First-principles data

| Compound | Symmetry | Case | Method | Remark | Result |
|---|---|---|---|---|---|
| non-crystalline In-Zn oxide of metal composition In:Zn = 1:3 | - | O atom (bonded to 4 Zn; 3.16 Å from the defect) at an O vacancy holding one H (charge -1; as H on metal; the missing O was bonded to 1 In and 3 Zn; nearest metals In at 1.4 Å, Zn at 1.8 Å, Zn at 2.1 Å, Zn at 2.7 Å and Zn at 3.3 Å) | r2SCAN | not checked against measurements; a learned potential made the glass; it may ionize in a larger cell; metals trap two of the electrons, and in HSE06 such forms are almost never as stable as charge +1; without the cell's charged background, about 0.2 eV higher per unit of positive charge; with the core hole its sign may differ | initial-state O 1s core-level shift (CLS) from the mean O binding energy in the defect-free film -0.21 eV; initial-state ΔBE(O 1s) vs. the same atom without the defect 0.10 eV |
| ZnTe | F-43m | Al on Zn's site at the coherent twin boundary on (111), a rotation twin, charge +1 | HSE06 on r²SCAN geometries | not checked against measurements | dopant segregation energy at the site closest to the fault plane, taken from the side of the polar fault with the lower dopant energy, negative values meaning segregation is favored 0.002 eV; dopant segregation energy at the most favorable site near the fault, taken from the side of the polar fault with the lower dopant energy, negative values meaning segregation is favored -0.002 eV |
| near-interface oxygen vacancy in a-Al₂O₃/a-InGa₃Zn₂O₈ | - | 3-coordinated site (all Al) in amorphous Al₂O₃, 4.0 Å away from interface 2 | HSE06 | one site in one model; one charge is only metastable; the defect moves or rebonds away from this site; a lower structure may be missing; this method missed its lab check; includes rebonding | energy of the vertical +1 → +2 charge transition level measured from the valence band edge of amorphous InGa₃Zn₂O₈ 0.47 eV; ΔQ (+2/+1) 18.1 amu^½ Å |
| Ti(OiPr)4 adsorbed on bare Ir(111) | - | coverage 0.63 per nm², intact | r²SCAN+rVV10 | this method missed its lab check | adsorption energy E_ads (negative = exothermic) -2.69 eV |
| loss of I⁻ from SiClI on gas-phase electron attachment to leave neutral SiCl | - | - | r²SCAN-D4//ωB97X-D3(BJ) | not checked against measurements | minimum energy thermochemically required for the reaction at 0 K -0.04 eV |
| oxygen vacancy near the a-SiO₂/a-InGaZnO₄ interface (model 2) | - | in the amorphous InGaZnO₄, 3.2 Å away from interface 1 | TASK | one site in one model; shallow levels aren't counted; a nearby site is lower; a lower state of another sort isn't counted; a lower structure may be missing | thermodynamically stable charge state with EF at the valence band maximum of amorphous InGaZnO₄ 2 e; stable charge state at the CBM of amorphous InGaZnO₄ 0.00 e |
| amorphous InGaZnO4 | - | In atom (neighbours O at 2.04, 2.09, 2.12 and 2.23 Å; nearest metal Ga at 2.95 Å; 2.37 Å from the defect) at an O vacancy (charge +1; the missing O was bonded to 1 In, 1 Ga and 1 Zn; nearest metals Ga at 1.7 Å, Zn at 2.1 Å, In at 2.4 Å, Zn at 3.0 Å and Ga at 3.5 Å) | HSE06 on r²SCAN geometries | a learned potential made the glass; this form is never the stable one in HSE06 | local s spin magnetization inside the PAW sphere 0.007 electrons; p-orbital spin population in the atom's PAW sphere 0.008 electrons; net spin of d character in the atom's projector augmented-wave sphere 0.007 electrons |
| CH₂NH₂(ads) → CH₂NH(ads) + H(ads) on the Mo(321) surface | - | - | rev-vdW-DF2 | not checked against measurements | ΔEr (each adsorbed species calculated separately) -0.77 eV |
| amorphous SiO₂ with 4.1×10¹⁴ OH/cm² | - | reaction O-[C3H9Si]* + Hf(OiPr)4 → O-Hf(OiPr)3* + [C3H9Si]OiPr (Hf(OiPr)4 = tetraisopropoxohafnium) at a full inhibitor layer of (dimethylamino)trimethylsilane (bound by SiMe3(NMe2) + H* → SiC3H9* + C2H7N; 2.8 per nm²), in-plane cell area 1.45 nm², pressure of the gas 10 Pa | transition-state theory on HSE06-D3(BJ)//r²SCAN+rVV10 | not checked against measurements; an unconfirmed saddle; one patch of a glass that a learned potential made; the slab has a lower form; with estimated vibrations | log k (base 10, k in s⁻¹) for the surface reaction from the adsorbed state at 250 °C -13.2 |
| 4H-polytype SiC, (0001) surface with bilayer steps, remaining dangling bonds terminated by H | - | reaction SiH2Cl* + H* → SiH2* + HCl(g) (elimination from an adsorbed fragment; the group's Cl leaves with the other site's H) at an atom of a step's edge and the lower terrace's nearest (C-SiH2Cl and Si-H), surface supercell of 2.62 nm² | rev-vdW-DF2//r²SCAN+rVV10 | not checked against measurements; the reference surface relaxed to a lower form | E_rxn to fully separated products 1.43 eV; reaction energy, final state = products on the surface before desorption 1.27 eV; desorption energy E_des (gaseous product) 0.16 eV |
| NiAl(110) with 1.1 Cl per nm² on its terrace | - | etch step *NiCl + *Cl → NiCl2(g) (the Ni is an adatom, and takes Cl from the terrace), 0.92 nm² cell | r²SCAN+rVV10 | the saddle may be that of another motion | TS Bader partial charge on the reacting Cl atom -0.79 e |
| gaseous Ga(NCO)2 | - | name: bis(isocyanato)gallium | binary-encounter-Bethe (BEB) theory on Hartree-Fock orbitals with an ωB97M-V threshold | not checked against measurements | ⟨σ_ion v⟩ for Maxwellian electrons at kT_e = 2 eV 1.7e-16 m³/s; ⟨σ_ion v⟩ for Maxwellian electrons at kT_e = 3 eV 1.4e-15 m³/s; ⟨σ_ion v⟩ for Maxwellian electrons at kT_e = 5 eV 1e-14 m³/s; ⟨σ_ion v⟩ for Maxwellian electrons at kT_e = 10 eV 5.8e-14 m³/s |
| non-crystalline In-Ga oxide of metal composition In:Ga = 3:1 | - | In atom (with a share of the trapped electrons; neighbours O at 2.15, 2.18, 2.19 and 2.20 Å; nearest metal In at 2.97 Å; 2.79 Å from the defect) at interstitial H (charge -1; as a hydroxyl; nearest metals In at 2.5 Å, In at 2.7 Å, In at 2.7 Å, In at 2.7 Å and In at 2.8 Å) | HSE06 ΔSCF on r²SCAN geometries | not checked against measurements; a learned potential made the glass; it may ionize in a larger cell; metals trap two of the electrons, and in HSE06 such forms are almost never as stable as charge +1; without the cell's charged background, about 0.2 eV higher per unit of positive charge | indium 3d core-level binding energy minus its mean value in the film without defects -0.71 eV |
| titanium-doped Hf₀.₅Zr₀.₅O₂ in the polar Pca2_1 phase, Ti on 3.12% of cation sites | - | stress-free, one Zr₁₆Hf₁₅TiO₆₄ SQS, monodomain, 1 = long axis, 3 = polarization direction with fluorite as the nonpolar reference | LDA | not checked against measurements | d33 piezoelectric coefficient -2.9 pm/V; d31 piezoelectric coefficient -1.6 pm/V; d32 piezoelectric coefficient -2.4 pm/V; d15 piezoelectric coefficient -2.4 pm/V; d24 piezoelectric coefficient 8.6 pm/V; effective piezoelectric coefficient d33,f of a clamped film along c -4.31 pm/V |
| the reaction Ni(EtCp)2* → Ni(EtCp)* + (EtCp)* on Ni/Si-terminated NiSi(111) | - | - | RPBE//rev-vdW-DF2 | only an estimate, as no saddle converged | reaction barrier measured from the adsorbed reactant 1.32 eV; transition-state energy referenced to the vapor-phase reactant 0.73 eV |
| amorphous indium gallium zinc oxide with an atomic ratio of In:Ga:Zn = 1:1:2 | - | O atom (neighbours Zn at 1.86 Å (which has 3 O), Ga at 1.87 Å (4 O), In at 2.27 Å (6 O); 3.2 Å from the defect) at an O vacancy (charge +1; the missing O was bonded to 1 In, 1 Ga and 2 Zn; nearest metals In at 1.8 Å, Zn at 2.4 Å, Zn at 2.4 Å, Ga at 2.7 Å and Zn at 3.4 Å) | r2SCAN | not checked against measurements; a learned potential made the glass; this form is never the stable one in HSE06 | isotropic ¹⁷O hyperfine constant a_iso -15.5 MHz; ¹⁷O HFC tensor principal value of least magnitude -4.1 MHz; principal value of A(¹⁷O) with the second-largest magnitude -4.3 MHz; largest-magnitude principal value of the ¹⁷O hyperfine tensor -38.0 MHz |
| CH₂NH₂(ads) → CH₂(ads) + NH₂(ads) on mixed-terminated (Al/Ir) IrAl(110) | - | - | RPBE//rev-vdW-DF2 | - | reaction barrier measured from the adsorbed reactant 1.19 eV |
| Ge–Ge oxidation by H₂O₂(aq) in the GeH(OH)₂-GeH₃ cluster model of Ge | - | 1 M etchant, +3 explicit H2O, multi-step oxidation | ωB97M-V/C-PCM//B3LYP-D4 | this method missed its lab check; the change with temperature is unreliable; a lower path may exist; ωB97M-V's barriers for Ge and SiGe are far above those from measured etch rates | lg(k/s⁻¹) per bond from Eyring theory at 80 °C and c(etchant) = 1 mol/L -8.1 |
| α-Al2O3 | R-3c | In on Al's site, neutral, 1e20 defects/cm³, averaged over directions | PBEsol (partly with r²SCAN force constants) + T-matrix and Boltzmann transport | the same calculation in r2SCAN missed its lab check | κ_lat(200 K) 43.7 W m⁻¹ K⁻¹; κ_lat(400 K) 20.3 W m⁻¹ K⁻¹; κ_lat(600 K) 13.8 W m⁻¹ K⁻¹ |
| the gas-phase dissociative ionization e⁻ + SiF2(NH3) → SiF2⁺ + NH3 + 2 e⁻ | - | - | CCSD(T)//ωB97X-D3(BJ) | not checked against measurements | minimum energy thermochemically required for the reaction at 0 K 11.38 eV |
| Si | Fd-3m | C on Si's site at the 90° Shockley partial, Burgers vector 1/6⟨112⟩, line along ⟨110⟩, glide plane (111), core structure: glide set, with the double-period reconstruction, one defect per 15.4 Å of line | r2SCAN | this method missed its lab check | dislocation binding energy of the defect with charge 0, positive if attractive 0.90 eV |
| layered hexagonal phase of ZnO with a cadmium cation fraction of 33.3%, constrained to stay flat | - | cell and ions relaxed to zero stress, single Zn₃₂Cd₁₆O₄₈ SQS cell | r²SCAN+rVV10 | - | V/N_cation 24.94 Å³; c/a axial ratio 1.292 |
| gallium nitride | No. 186 | wurtzite, equibiaxial tensile strain in the (10-10) plane, out-of-plane stress relaxed | r2SCAN | past the first instability in r2SCAN | average biaxial true stress at 14% equibiaxial strain 33.2 GPa; average biaxial true stress at 16% equibiaxial strain 33.6 GPa; average biaxial true stress at 18% equibiaxial strain 33.1 GPa; average biaxial true stress at 20% equibiaxial strain 31.2 GPa |
| a-Si₃N₄ with 4.3 NH₂/nm² and 4.3 NH/nm² | - | HfCl4 adsorbed on a full inhibitor layer of methanesulfonic acid (bound by MeSO3H + NH2* → CH3SO3* + NH3; 3.4 per nm²), less one molecule per cell,, in-plane cell area 1.16 nm², pressure of the gas 10 Pa | transition-state theory on optB88-vdW//r²SCAN+rVV10 | not checked against measurements; a better pose may have been missed; one patch of a glass that a learned potential made; the slab has a lower form; with estimated vibrations | lg θeq for molecular adsorption at 250 °C, with no reactions considered -1.7 |